crystal, space group, method, ΔE_f [eV per atom], expt.
rock-salt DyAs, -, r2SCAN+rVV10, -1.84, formation enthalpy = -78.1 kcal/mol (NaCl structure)
triclinic Ti4Ta3N8, "P-1, No. 2", DFT-r2SCAN, -1.61, -
orthorhombic YAsO3, "Pna21, No. 33", r2SCAN+rVV10, -2.57, -
tetragonal LiGe, "I41/amd, No. 141", DFT-r2SCAN, -0.19, -